Q: What does SevenNet-0 (machine-learned potential) give for ZnTiPt6 [P4/mmm]?
A: The heat of formation is -0.63 eV per atom.

Q: What does r²SCAN give for MnCo2Zn4 [R-3m]?
A: The D_calc is 8.006 g cm⁻³.

Q: What does r2SCAN+SOC give for TiRu2RhAl2 [Cmmm] (+1.2% uniaxial strain along [010])?
A: The N(E) within ~0.2 eV of E_F is 0.356 states/eV per atom, the total energy per atom referenced to zero strain is 1.725 meV/atom and the uniaxial stress (tension positive) is 3.451 GPa.

Task: estimate the PET-OMAD-S (machine-learned potential) result for ZrPtIn [F-43m].
Answer: polycrystalline longitudinal sound velocity 3.895 km/s, speed of sound (shear waves, polycrystal) 1.515 km/s and Debye temperature Θ_D from the average sound velocity 183.9 K

Task: estimate the r²SCAN result for LaBiO2S [I4mm].
Answer: computed energy gap 2.23 eV

Q: What does HISS+SOC give for Hg2Ge2P3Sb [C2]?
A: The average volume per atom is 23.7 Å^3/atom.

Task: estimate the r²SCAN result for Ta2Se5 [Cmmm].
Answer: heat of formation -0.48 eV per atom

Q: What does PET-MAD-S 1.6 (machine-learned potential) give for Mo6CuAl [Pm-3]?
A: The Hill-averaged shear modulus G_H is 116.7 GPa, the VRH Young's modulus is 291.9 GPa, the second-order elastic constant C11 is 403.3 GPa, the second-order elastic constant C12 is 90.65 GPa, the second-order elastic constant C44 is 95.84 GPa and the Poisson's ratio from the Hill-averaged bulk and shear moduli is 0.250.

Q: What does HSE03 give for TlCuHfSe3 [Cmcm]?
A: The computed energy gap is 0.97 eV.

Task: estimate the LDA result for BaSrPb2O6 [Imm2].
Answer: heat of formation -2.10 eV per atom

Task: estimate the GW (G0W0 from r2SCAN) result for KAu2PSe4 [I222].
Answer: computed energy gap 2.49 eV

Q: What does HSE give for YMn2Ge2 [I4/mmm]?
A: The heat of formation is -0.55 eV per atom.